[HISS + one-dimensional multiphonon theory with HSE06 coupling] zinc blende GeSi, boron-on-silicon substitution adjacent to a silicon vacancy defect (BSi–VSi), ordered alloy, total magnetic moment 0 μB for q = +1 and 1 μB for q = 0 (remark: the same atoms are lower as another defect; such values missed their lab check badly, and real capture can be far faster): direct NMP hole capture cross section, 300 K, charge state 0 = 1.3e-14 cm²
[HSE06 + one-dimensional multiphonon theory] tetragonal strontium titanate, titanium vacancy defect (VTi), M_tot = 1 μ_B at q = -1, M_tot = 0 μ_B at q = -2, metastable state at q = -1 (remark: one charge is never the lowest (negative U); depends on the cell's size; may include a distortion of the host itself; such values missed their lab check badly, and real capture can be far faster): direct non-radiative multiphonon capture cross-section for electrons at 300 K, defect initially in charge state -1 = 1.4e-18 cm², direct non-radiative multiphonon capture cross-section for electrons at 150 K, defect initially in charge state -1 = 3.9e-19 cm², direct non-radiative multiphonon capture cross-section for electrons at 450 K, defect initially in charge state -1 = 3.8e-18 cm², C_n (300 K, direct multiphonon capture, defect charge q = -1 before capture) = 1.6e-11 cm³/s, activation energy of the electron capture cross-section near 300 K, charge state -1 = 0.06 eV
[DD-r2SCAN + one-dimensional multiphonon theory with HSE06 coupling] 4H-silicon carbide [P63mc], aluminum-on-silicon substitution adjacent to a carbon vacancy defect (AlSi–VC), on the hexagonal site of C and the quasi-cubic site of Si, magnetic moment 0 μB at charge +1 and 1 μB at charge 0, metastable configuration at charge +1 (remark: other routes probably dominate; such values missed their lab check badly, and real capture can be far faster): direct NMP hole capture cross section, 300 K, charge state 0 = 5.8e-24 cm²
[DD-r2SCAN + one-dimensional multiphonon theory with HSE06 coupling] α-quartz silica [P3221], nitrogen-on-oxygen substitution adjacent to the lithium interstitial (N_O–Li_i), M_tot = 1 μ_B at q = -1, M_tot = 0 μ_B at q = -2, metastable state at q = -2 (remark: one charge is never the lowest (negative U); the pair isn't bound at some charges; the repulsion is overstated; such values missed their lab check badly, and real capture can be far faster): direct non-radiative multiphonon capture cross-section for electrons at 300 K, defect initially in charge state -1 = 1.2e-20 cm²
[HSE06 + one-dimensional multiphonon theory] silicon, substitutional bismuth impurity adjacent to a substitutional antimony impurity (BiSi–SbSi), spin magnetic moments of 1 and 0 μB in charge states +1 and 0, respectively (remark: it has rearranged away from the named sites; the pair isn't bound at some charges; one vibration describes it poorly; from an extrapolated curve; near or past the s-wave limit, so it only shows fast capture; such values missed their lab check badly, and real capture can be far faster): direct non-radiative multiphonon capture cross-section for electrons at 300 K, defect initially in charge state +1 = 3.9e-12 cm², direct non-radiative multiphonon capture cross-section for electrons at 150 K, defect initially in charge state +1 = 1.1e-11 cm², direct non-radiative multiphonon capture cross-section for electrons at 450 K, defect initially in charge state +1 = 2.1e-12 cm², C_n (300 K, direct multiphonon capture, defect charge q = +1 before capture) = 8e-05 cm³/s, activation energy of the electron capture cross-section near 300 K, charge state +1 = -0.04 eV
[DD-r2SCAN + one-dimensional multiphonon theory with HSE06 coupling] HZO [Pc], oxygen–zirconium divacancy (VO–VZr), O position, neighbour shell 1 Hf + 2 Zr averaging 2.11 Å, spin moment 0 μB at q = -2, 1 μB at q = -3 (remark: such values missed their lab check badly, and real capture can be far faster): direct non-radiative multiphonon capture cross-section for electrons at 300 K, defect initially in charge state -2 = 3.8e-18 cm²
[HSE06 + one-dimensional multiphonon theory] zinc-blende GaAs [F-43m], C on As's site next to a vacancy of As, net spin 0 μB at charge +2 and 1 μB at charge +1 (remark: one charge is never the lowest (negative U); such values missed their lab check badly, and real capture can be far faster): direct NMP hole capture cross section, 300 K, charge state +1 = 2.5e-16 cm², direct NMP hole capture cross section, 150 K, charge state +1 = 2e-16 cm², direct NMP hole capture cross section, 450 K, charge state +1 = 2.5e-16 cm², direct multiphonon hole capture coefficient at 300 K for the defect in charge state +1 = 3.8e-09 cm³/s, local Arrhenius activation energy of the cross-section for capturing a hole at charge +1, near 300 K = 0.00 eV
[r2SCAN + one-dimensional multiphonon theory with HSE06 coupling] α-quartz GeO2 [P3121], Mg on Ge's site, net spin 0 μB at charge 0 and 1 μB at charge -1, in a metastable form at charge -1 (remark: it has rearranged away from the named sites; one vibration describes it poorly; from an extrapolated curve; such values missed their lab check badly, and real capture can be far faster): direct non-radiative multiphonon capture cross-section for electrons at 300 K, defect initially in charge state 0 = 3.7e-23 cm²
[HSE06 + one-dimensional multiphonon theory] aluminum nitride, native nitrogen interstitial (N_i), spin magnetic moments of 2 and 1 μB in charge states +1 and 0, respectively (remark: such values missed their lab check badly, and real capture can be far faster): direct NMP hole capture cross section, 300 K, charge state 0 = 2.6e-18 cm², direct NMP hole capture cross section, 150 K, charge state 0 = 2.4e-18 cm², direct NMP hole capture cross section, 450 K, charge state 0 = 3.6e-18 cm², direct multiphonon hole capture coefficient at 300 K for the defect in charge state 0 = 2.4e-11 cm³/s, local Arrhenius activation energy of the cross-section for capturing a hole at charge 0, near 300 K = 0.02 eV
[r2SCAN + one-dimensional multiphonon theory with HSE06 coupling] bixbyite In2O3 [Ia-3], C on O's site next to interstitial H, net spin 1 μB at charge +2 and 0 μB at charge +1 (remark: it has rearranged away from the named sites; one charge is never the lowest (negative U); other routes probably dominate; such values missed their lab check badly, and real capture can be far faster): direct non-radiative multiphonon capture cross-section for electrons at 300 K, defect initially in charge state +2 = 1.6e-16 cm²
[HSE06 + one-dimensional multiphonon theory] indium phosphide, phosphorus-on-indium antisite (PIn), spin magnetic moments of 0 and 1 μB in charge states +2 and +1, respectively (remark: such values missed their lab check badly, and real capture can be far faster): direct NMP hole capture cross section, 300 K, charge state +1 = 1.9e-17 cm², direct NMP hole capture cross section, 150 K, charge state +1 = 9.7e-19 cm², direct NMP hole capture cross section, 450 K, charge state +1 = 6.3e-17 cm², direct multiphonon hole capture coefficient at 300 K for the defect in charge state +1 = 2.7e-10 cm³/s, local Arrhenius activation energy of the cross-section for capturing a hole at charge +1, near 300 K = 0.09 eV
[DD-r2SCAN + one-dimensional multiphonon theory with HSE06 coupling] c-boron nitride, nitrogen vacancy defect (VN), spin magnetic moments of 1 and 0 μB in charge states 0 and -1, respectively (remark: a lower electronic state was found; from an extrapolated curve; other routes probably dominate; such values missed their lab check badly, and real capture can be far faster): direct NMP hole capture cross section, 300 K, charge state -1 = 1.4e-24 cm²
[r2SCAN + one-dimensional multiphonon theory with HSE06 coupling] IGZO [P2/m], nitrogen-on-oxygen substitution adjacent to a zinc-on-gallium antisite (NO–ZnGa), ordered-cation cell, O site, neighbours 2 Ga + 2 Zn, d_avg = 1.99 Å, M = 2 μB (q = +2), M = 1 μB (q = +1), metastable at q = +2 (remark: one charge is never the lowest (negative U); other routes probably dominate; such values missed their lab check badly, and real capture can be far faster): direct NMP hole capture cross section, 300 K, charge state +1 = 3.5e-22 cm²
[r2SCAN + one-dimensional multiphonon theory with HSE06 coupling] rutile titanium dioxide [P42/mnm], molybdenum-on-titanium substitution (MoTi), spin magnetic moments of 1 and 2 μB in charge states +1 and 0, respectively (remark: depends on the cell's size; the host also self-traps holes; depends on where the coupling is taken; such values missed their lab check badly, and real capture can be far faster): direct NMP hole capture cross section, 300 K, charge state 0 = 4.6e-20 cm²
[DD-r2SCAN + one-dimensional multiphonon theory with HSE06 coupling] rutile SnO2 [P42/mnm], Mn on Sn's site, net spin 3 μB at charge 0 and 4 μB at charge -1 (remark: from an extrapolated curve; such values missed their lab check badly, and real capture can be far faster): direct non-radiative multiphonon capture cross-section for electrons at 300 K, defect initially in charge state 0 = 3.4e-15 cm²
[DD-r2SCAN + one-dimensional multiphonon theory with HSE06 coupling] sapphire (alumina), gallium-on-aluminum substitution adjacent to the hydrogen interstitial (Ga_Al–H_i), M_tot = 1 μ_B at q = -2, M_tot = 0 μ_B at q = -3, metastable state at q = -2 (remark: it has rearranged away from the named sites; the pair isn't bound at some charges; such values missed their lab check badly, and real capture can be far faster): direct non-radiative multiphonon capture cross-section for electrons at 300 K, defect initially in charge state -2 = 1.5e-17 cm²